Calculated properties

With r2SCAN+rVV10, we obtain for a (10-10) slab in vacuum with 6 cation layers cleaved from bulk wurtzite GaN (space group P6_3mc) (2×1 cell, bare, doped with 1 In for Ga per 33 Å² cell, dopants in the second cation layer) (remark: this method missed its lab check) an E(In at site) − E(In at mid-film), negative if favorable of -0.082 eV per In.
Calculations on a (10-10) slab in vacuum with 6 cation layers cleaved from bulk wurtzite ZnO (space group P6_3mc) (2×1 cell, bare, doped with 1 In for Zn and 1 N for O per 34 Å² cell, dopants in the outermost cation layer) with r2SCAN+rVV10 (remark: this method missed its lab check) yield an E(In at site) − E(In at mid-film), negative if favorable of -0.521 eV per In.